DFT results

Yb-Ga-Al compound YbGa2Al2 (I4/mmm) | rVV10 (remark: doubtful: it includes the strain energy of another functional's geometry) | E_f -0.34 eV/atom
Cu5In (Cmmm), (100) surface, 5.7 Å film | DFT-HSE06 | electronic DOS in a window of about ±0.2 eV centered on the Fermi energy 0.253 states/eV per atom
Sc-Zr-Ag compound Sc6Zr2Ag (P-62m), (10-10) facet, film 7.3 angstroms in thickness | WC | electronic DOS in a window of about ±0.2 eV centered on the Fermi energy 1.735 states/eV per atom
Mn-Fe-Ni compound MnFe2Ni (P-6m2) | DFT-r2SCAN | net spin moment 2.47 Bohr magnetons per atom
Sr-Pd-In-Sn compound Sr2Pd3InSn4 (P-4m2), neutral Vac_Sn (site 3 of 3), 30-atom supercell, referenced to the pure elements | DFT-HSE06 (remark: doubtful: it includes the strain energy of another functional's geometry) | E_f 1.11 eV
V-Mn-Fe-Co compound VMnFeCo (F-43m), Ni_Mn, substituted fraction x = 1/8 | DFT-r2SCAN (remark: doubtful) | electronic DOS in a window of about ±0.4 eV centered on the Fermi energy 0.458 states/eV per atom | spin polarization near the Fermi level 21.07 % | net spin magnetisation per cell 38.79 Bohr magnetons | maximum local spin moment 3.191 Bohr magnetons
Mg-Ni-Cu compound Mg2NiCu (Fm-3m), Fe_Cu, substituted fraction x = 1/8 | PBEsol+SOC | electronic DOS in a window of about ±0.4 eV centered on the Fermi energy 0.542 states/eV per atom | net spin magnetisation per cell 2.865 Bohr magnetons | maximum local spin moment 2.543 Bohr magnetons | maximum on-site orbital magnetic moment (absolute value) 0.172 Bohr magnetons
ruthenium platinum nickel germanide Ru3PtNi3Ge4 (P3m1), neutral O_i, supercell size: 33 atoms | DFT-PBEsol | electronic DOS in a window of about ±0.4 eV centered on the Fermi energy 0.659 states/eV per atom
GaAlAs2 (P3m1), Sn substituting for Al (site 3 of 3), 1 in 9 | DFT-PBEsol (remark: doubtful) | net spin magnetisation per cell 0.362 Bohr magnetons | maximum local spin moment 0.056 Bohr magnetons
Ca-Cu-Zn compound CaCu2Zn2 (I4/mmm), (100) facet, film 4.1 angstroms in thickness | DFT-HSE06 (remark: doubtful: it includes the strain energy of another functional's geometry) | surface energy 0.86 J/m^2
nickel platinum fluoride Ni2PtF8, slab cut parallel to the (001) plane, roughly 8 angstroms thick, using the ordered phase's crystallographic axes, outermost fluorine atoms replaced by chlorine | PBEsol+DMFT | theoretical energy band gap 2.44 eV
Hf-Fe-In compound Hf3Fe4In (C2/m) | DFT-HSE06 | volume 15.0 Å³/atom
Ca-Ag-Al compound Ca2AgAl7 (C222), Zn_Al (site 4 of 5), substituted fraction x = 1/21 | DFT (LDA) | electronic DOS in a window of about ±0.4 eV centered on the Fermi energy 0.289 states/eV per atom
TeP2O6F2 (P-3), sheet, 1 layer | HSE06+D3 | average distance from each atom to its closest neighbor 1.575 Å | height difference Δz between the highest and lowest atoms 6.412 Å | cell parameter a 5.165 Å
magnesium hafnium nitride MgHf4N5, slab cut parallel to the (001) plane, approximately 9 Å thick, {100} in cubic notation, with cadmium replacing the outermost magnesium | optB86b-vdW | work function Φ 3.96 eV
yttrium indium gallium nitride YInGaN3 (P21), (001) facet, film 10.6 angstroms in thickness | DFT-PBEsol | VBM depth below vacuum 3.73 eV
Fe2P2O7 (ferrous pyrophosphate) (P21/c), (010) facet, film 4.9 angstroms in thickness | DFT-r2SCAN | net spin moment 0.73 Bohr magnetons per atom
Ca-Y-Ir-Ga compound CaYIr2Ga (Imm2), (100) facet, film 10.1 angstroms in thickness | BEEF-vdW | work function Φ 3.56 eV
Al7P4Sb2As (P1) | DFT-r2SCAN | theoretical energy band gap 1.56 eV
Zr-Mn-Pd compound ZrMn2Pd9 (P4/mmm), Cd_Pd (site 4 of 4), substituted fraction x = 1/18 | DFT-r2SCAN | electronic DOS in a window of about ±0.4 eV centered on the Fermi energy 0.545 states/eV per atom | spin polarization near the Fermi level 4.77 % | net spin magnetisation per cell 17.77 Bohr magnetons | maximum local spin moment 4.124 Bohr magnetons
Ga-Al compound Ga5Al7 (C2/m), neutral Vac_Al (next to 8 Al and 4 Ga), supercell size: 36 atoms | DFT-r2SCAN | electronic DOS in a window of about ±0.4 eV centered on the Fermi energy 0.356 states/eV per atom
Na2Nb2Se3S(11-20) surface (P3m1), film 8.7 angstroms in thickness | DFT-HSE06 | VBM depth below vacuum 4.75 eV
NbMoGe4 (C2/m), Cr substituting for Mo, 1 in 6 | DFT-HSE06 | electronic DOS in a window of about ±0.4 eV centered on the Fermi energy 0.263 states/eV per atom
NbWSiC3 (P3m1), neutral Nb_Si, 24-atom supercell, referenced to the pure elements | r²SCAN-L (remark: doubtful: it includes the strain energy of another functional's geometry) | E_f -0.01 eV
Hf2AlGe4 (P-4m2) | SG4 | electronic DOS in a window of about ±0.4 eV centered on the Fermi energy 0.270 states/eV per atom
Y-Cu-Ga compound YCu6Ga6 (C2/m), Zn_Ga (site 3 of 3), substituted fraction x = 1/12 | DFT-r2SCAN | electronic DOS in a window of about ±0.4 eV centered on the Fermi energy 0.244 states/eV per atom
pyrite-type GeN2 (Pa-3), S_N, substituted fraction x = 1/16 | MACE-MPA-0 (machine-learned potential) | energy of substitution 0.58 eV
ordered SrS0.8Se0.2 (C2/m) | DFT (LDA) (remark: doubtful: it includes the strain energy of another functional's geometry) | E_f -2.41 eV/atom
barium yttrium zinc germanide BaYZn2Ge2, slab cut parallel to the (11-20) plane, ~8 Å thick, indexed on the ordered crystal's axes | BEEF-vdW | work function Φ 3.56 eV
titanium tantalum silicide Ti2TaSi6 (C222), (001) facet, film 19.6 angstroms in thickness | optB86b-vdW (remark: doubtful: it includes the strain energy of another functional's geometry) | surface energy 2.24 J/m^2
Ba-Pt-Ni compound Ba2PtNi (R3m), (11-20) facet, film 8.6 angstroms in thickness | DFT-PBEsol | theoretical energy band gap 0.00 eV
lanthanum zirconium silicide LaZrSi (P4/nmm) | PET-MAD-S 1.6 (machine-learned potential) | Voigt–Reuss–Hill shear modulus 19.57 GPa | Hill-averaged Young's modulus 52.86 GPa | elastic tensor component C11 92.36 GPa | elastic tensor component C12 64.64 GPa | elastic tensor component C13 37.80 GPa | elastic tensor component C33 76.35 GPa